Simulation summary

crystal, symmetry, case, functional, result
orthorhombic indium oxide chloride, Pmmn, -, optB86b-vdW, magnetic moment per atom 0.0 μ_B/atom
tetragonal SnHgRb2S4, I-42m, -, r²SCAN, heat of formation -0.9 eV per atom
Y2BeZn2Si, P3m1, -, PBEsol, resistivity of a square wire of width 8 nm at 300 K 48.0 μΩ-cm
rhombohedral MoRuSn3O4, R3m, element: Sn, r²SCAN, site-to-site spread in ¹¹⁹Sn isomer shift (δ_max − δ_min) 0.00 mm/s; ¹¹⁹Sn Mössbauer quadrupole splitting ΔEQ 5.26 mm/s
hexagonal BeLi2Si, P6_3/mmc, -, "a learned potential, which relaxed it where DFT didn't", MLIP-relaxed volume 13.78 Å³/atom; MLIP formation energy of the MLIP-relaxed structure -0.220 eV per atom; distance to the convex hull for the structure optimised solely with a machine-learnt potential -25 meV per atom
rhombohedral SrNa2K2P2, R-3m, -, r2SCAN+rVV10 with independent particles and HSE06's gap, high-frequency dielectric constant ε∞ in the independent-particle approximation 6.34; spread in the absorption edge across light polarizations 0.04 eV; linear absorption coefficient at a wavelength of 589 nm 7.44 per μm
rhombohedral Ca3O4H2, R-3m, -, r2SCAN+rVV10, volume per atom 12 Å³/atom
rhombohedral VMgCsO4, R3, -, r2SCAN+rVV10, energy relative to competing phases 27 meV per atom